Simulation summary

rev-vdW-DF2//r2SCAN+rVV10 run on bare amorphous HfO2 surface, reaction Ru(PhEt)(Et-chd) → Ru(PhEt)* + Et-chd (Ru(PhEt)(Et-chd) = (1-ethyl-1,4-cyclohexadiene)(ethylbenzene)ruthenium), 1.19 nm² periodic slab model (remark: this method missed its lab check on desorption; one patch of a glass that a learned potential made) finished: desorption energy of the gaseous by-product = 0.76 eV